{"formula": "amorphous indium-zinc oxide (1:5 In:Zn)", "case": "O atom (neighbours Zn at 1.90 Å (which has 4 O), Zn at 2.02 Å (3 O), In at 2.10 Å (6 O), In at 2.37 Å (4 O); 3.08 Å from the defect) at an O vacancy holding one H (charge -1; as H on metal; the missing O was bonded to 4 Zn; nearest metals Zn at 1.9 Å, Zn at 1.9 Å, Zn at 2.0 Å, Zn at 2.5 Å and In at 3.0 Å)", "xc": "LAK ΔSCF on r2SCAN geometries", "remark": "not checked against measurements; a learned potential made the glass; it may ionize in a larger cell; metals trap two of the electrons, and in HSE06 such forms are almost never as stable as charge +1; without the cell's charged background, about 0.2 eV higher per unit of positive charge", "O 1s core-level shift (CLS) from the mean O binding energy in the pristine film [eV]": -0.77}
{"formula": "4H-SiC substrate with its polar faces covered by nitrided SiO2", "case": "O atom (bonded to 1 C at 1.43 Å and 1 Si at 1.62 Å with an angle of 135°; 2.6 Å from the defect's centre; 0.6 Å into the amorphous SiO2 from the interface at the C face (000-1) of 4H-SiC) at interstitial H (charge +1; at the interface at the C face (000-1) of 4H-SiC) in a stack", "xc": "PBEsol ΔSCF on HSE06 geometries", "remark": "atoms' shifts narrowly missed their lab check; one small model of the interface", "O 1s XPS peak shift toward higher binding energy from the average position inside the amorphous SiO2 before the defect is introduced [eV]": 0.25, "O 1s ΔBE (initial-state part, ref. mean BE inside a-SiO2 without the defect) [eV]": 1.08, "core-hole screening part of the oxygen 1s XPS peak shift from the mean position inside the defect-free amorphous SiO2 layer [eV]": -0.83}
{"formula": "SiO2 on Si(001) (model 3)", "case": "added O atom (bonded to 2 Si at 1.64 to 1.65 Å with an angle of 135°; 1.7 Å into the Si from the interface) at a regular Si-Si bond with added O (charge 0; 1.5 Å into the Si from the interface) in a stack", "xc": "HSE06 ΔSCF", "remark": "atoms' shifts narrowly missed their lab check; one small model of the interface; includes this model's interface dipole", "O 1s XPS peak shift toward higher binding energy from the average position inside the amorphous SiO2 before the defect is introduced [eV]": -1.19}
{"formula": "amorphous gallium-zinc oxide (1:1 Ga:Zn)", "case": "O atom (neighbours Ga at 1.84 Å (which has 4 O), Ga at 1.92 Å (4 O), Zn at 1.98 Å (3 O); 2.45 Å from the defect) at an O vacancy holding one H (charge +1; as H on metal; the missing O was bonded to 1 Ga and 3 Zn; nearest metals Zn at 1.9 Å, Zn at 1.9 Å, Ga at 2.0 Å, Zn at 2.4 Å and Zn at 3.7 Å)", "xc": "HSE06 ΔSCF on r2SCAN geometries", "remark": "not checked against measurements; a learned potential made the glass; without the cell's charged background, about 0.2 eV higher per unit of positive charge", "O 1s core-level shift (CLS) from the mean O binding energy in the pristine film [eV]": 0.07}